Calculated properties

Task: estimate the PBEsol result for Hg replacing Cd ($\mathrm{Hg_{Cd}}$) (site 5 of 6) in Cd$_{6}$SSe$_{2}$Te$_{3}$ (Cm) (1 in 18).
Answer: calculated occupied-unoccupied gap 0.179 eV

Q: What does r2SCAN give for Ca$_{3}$Pd$_{4}$Bi$_{2}$(001) (C2/m) (8.9 Å film)?
A: The average nearest-neighbor distance is 2.825 angstrom, the slab thickness d between the centres of the outermost atoms is 6.674 angstrom and the min. internuclear distance is 2.723 angstrom.

Task: estimate the HISS+SOC result for LaIrAl$_{2}$(11$\bar{2}$0) (R3m) (10.9 Å film).
Answer: density of states N(E) averaged over approximately E$_{F}$ ± 0.2 eV 0.366 states/eV per atom

Q: What does r2SCAN+D3(BJ) give for AlSeI (C2/m)?
A: The length of lattice vector a is 14.96 angstrom, the length of lattice vector b is 3.912 angstrom and the cell length c is 7.129 angstrom.

Q: What does HISS give for a slab model of the (001) surface of HfVO$_{4}$ (about 10 Å thick ({110} on the underlying tetragonal axes), with Se for the outermost O)?
A: The maximum atom-resolved spin moment is 1.613 μB.

Q: What does PBEsol give for K4NaLiP2 (C2/m)?
A: The conduction-band effective mass is 0.16 m₀.

Q: What does r2SCAN give for VIr$_{2}$(001) (I4$_{1}$/amd) (17.3 Å film)?
A: The average nearest-neighbor distance is 2.655 angstrom, the slab thickness d between the centres of the outermost atoms is 15.33 angstrom and the min. internuclear distance is 2.627 angstrom.

Q: What does PBEsol give for W substituting for Gd in GdTaO4 (P2/c) (1 in 4)?
A: The total spin magnetic moment of the cell is 24 μB and the maximum atom-resolved spin moment is 6.783 μB.